## Sr2ScPt4Zn3 [No. 115]
r2SCAN results
Im ε_inter at ħω = 0.5 eV: 52
Im ε_inter at ħω = 0.75 eV: 36
Im ε_inter at ħω = 1 eV: 27
Im ε_inter at ħω = 1.25 eV: 30
Im ε_inter at ħω = 1.5 eV: 28
Im ε_inter at ħω = 2 eV: 14

## La3Ag11 [Immm]
r2SCAN results
Im ε_inter at ħω = 0.5 eV: 104
Im ε_inter at ħω = 0.75 eV: 51
Im ε_inter at ħω = 1 eV: 35
Im ε_inter at ħω = 1.25 eV: 27
Im ε_inter at ħω = 1.5 eV: 22
Im ε_inter at ħω = 2 eV: 12